DFT results

A Ga atom (bonded to 4 O; 3.88 Å from the defect) at an O vacancy holding one H (charge +1; as H on metal; the missing O was bonded to 2 Ga and 1 Zn; nearest metals Ga at 1.8 Å, Zn at 2.0 Å, Ga at 2.8 Å, Zn at 3.2 Å and In at 3.3 Å) in amorphous InGaZnO4 (a-InGaZnO4) was studied in LAK on r²SCAN geometries (remark: such values missed their lab check; a learned potential made the glass), where its C_Q (e²qQ/h) of ⁷¹Ga equals -12.5 MHz.